First-principles data

HgMn3S4 (space group Pmm2, orthorhombic), keeping the Cd3HgS4 lattice / DFT (r2SCAN) / net magnetization 1.88 μB/atom
Na2ZnSiSe4 (space group I-4), at 6 GPa / hybrid DFT (HSE06) / theoretical minimum direct band gap 3.288 eV / directionally averaged hole effective mass (harmonic mean) 0.471 mₑ
Ac2FeNaO6 (space group Fm-3m, cubic) / DFT-PBEsol (remark: not the ground state) / atomic volume 12.3 A^3/atom
SrTa2O6 (space group P4/mmm) / hybrid DFT (HSE06) / enthalpy of formation -3.14 eV per atom